Task: estimate the r²SCAN+rVV10 result for SiH3(NEt2) adsorbed on bare Mo(110) (0.89 intact molecules per nm²) (remark: at best metastable, as a reacted form is lower in r2SCAN+rVV10).
Answer: shortest bond from adsorbate Si to surface Mo 2.54 Å, shortest bond from adsorbate N to surface Mo 2.33 Å, shortest bond from adsorbate H to surface Mo 1.81 Å, largest change in Si-H bond length on adsorption 0.227 Å, largest change in Si-N bond length on adsorption 0.129 Å and largest change in C-N bond length on adsorption 0.029 Å